Task: estimate the harmonic transition-state theory on RPBE//rev-vdW-DF2 result for the reaction CH3CH(CH3)NCHCH3* → CH3CH(CH3)NCCH3* + H* on Al/Cu-terminated η2-CuAl(001) (axes b < c < a).
Answer: log10 of the rate constant of the forward reaction in s⁻¹ at 200 °C 10.8, log10 of the rate constant of the forward reaction in s⁻¹ at 300 °C 11.3, log10 of the rate constant of the forward reaction in s⁻¹ at 400 °C 11.6, log10 of the backward rate constant in site⁻¹ s⁻¹ at 300 °C and unit coverages 8.6 and base-10 logarithm of the reactive sticking coefficient at 300 °C -4.0

Task: estimate the harmonic transition-state theory on rev-vdW-DF2 result for the decomposition of *(CH₃)₂NNH₂ to *N(CH₃)₂ and *NH₂ on C₂H₅-modified Ru(0001) (C₂H₅ coverage 4.9 nm⁻²) (supercell area of 1.02 nm²) (remark: this method missed its lab check on clean surfaces' barriers; the layer has a lower arrangement that the search missed; the barrier may be too high, as the path starts above the reactants' lowest state; the search may have missed a lower arrangement of the layer; may be too fast, as any rise to the separated fragments isn't counted).
Answer: log10 of the rate constant of the forward reaction in s⁻¹ at 200 °C 4.9, log10 of the rate constant of the forward reaction in s⁻¹ at 300 °C 6.2 and log10 of the rate constant of the forward reaction in s⁻¹ at 400 °C 7.1